First-principles data

When rhenium cluster containing 5 atoms on alpha-cristobalite SiO2(101), single silanol density 4.9 per nm² is calculated with r2SCAN+rVV10 (remark: this method missed its lab check; reactions weren't searched for, so a lower one may exist), the energy of a surface-bond-breaking form relative to the ground-state intact form is -2.20 eV.